Compound & Space group & System & Theory & Remark & Result \\
\hline
bare m-HfO₂(1̄11) surface & - & O atom (in C11H10Co2O5; bonded to C; one of 3 alike) of the adsorbed product of the step CCTBA → CO* + C11H10Co2O5* (CCTBA dissociates at its Co-C bond), adsorbate coverage of 0.76 per nm² & r2SCAN ΔSCF on r2SCAN+rVV10 geometries & not checked against measurements; the product may have lower forms & initial-state part of the O 1s shift (relative to O bonded to C in gaseous CCTBA) 0.26 eV \\
B atom dissolved interstitially in amorphous Cu₅₀Zr₅₀ & - & geometry-optimized from the largest cavities, site average & r2SCAN & this method missed its lab check; a learned potential made the glass; single hops understate the barrier to diffusion & single-hop diffusion barrier, easiest hop 0.81 eV \\
clean rutile GeO₂(110) & - & ordered monolayer of the amine C4H11N (R-NH2 → RNH2*, R = butyl), surface density 3.74 molecules per nm², 2 in each cell & rev-vdW-DF2 & this kind of calculation missed its lab check; sensitive to the slab's thickness & molecular layer thickness, taken as the vertical distance from the uncoated surface's top atom to the layer's top atom, H not counted 4.2 angstrom \\
CH₃CHI on the methylcyclopentadienyl-modified Ir(111) slab (initial MeCp surface density 1.9 per nm²) & - & simulation cell of 1.61 nm² in the surface plane & r2SCAN+rVV10//rev-vdW-DF2 & the same calculation in rev-vdW-DF2 missed its lab check on clean surfaces & formation energy E_f with respect to gaseous CH₄, HI and H₂ 0.45 eV \\
wurtzite-phase Al₀.₈₆B₀.₁₄N (0001) layer between two grounded N-terminated NbN (111) contacts & - & single-domain film of 8 cation layers, zigzag-chain ordering of the minority cation, NaCl-type NbN coherently strained to the film & r2SCAN+rVV10 & not checked against measurements & second in-plane principal strain ε2 of the electrode lattice-matched to the film (tension positive) -2.7 %; algebraically larger principal strain of the electrode made commensurate with the film (compression negative) -2.4 % \\
IrSi & Pnma & Ni migration by the vacancy mechanism, on Si's site, paired with a vacancy of Si, axes b < a < c & r2SCAN & not checked against measurements & Eb(solute–vacancy), with Eb > 0 for attraction 0.17 eV \\
C₂H₄_ads → 2 CH₂_ads on HfSi(210) (Si termination, b < c < a) & - & - & rev-vdW-DF2 & this method missed its lab check & barrier height from the adsorbed reactant to the transition state 1.24 eV; apparent activation barrier, referenced to the gas-phase reactant 0.41 eV \\
the gas-phase abstraction MoF5 + SiCl3 → MoF4 + SiCl3F & - & - & PBE0-D3(BJ)//ωB97X-D3(BJ) & the same calculation in ωB97M-V missed its lab check on transition metals' reaction enthalpies & ΔHr(T = 298 K) -236.8 kJ mol⁻¹ \\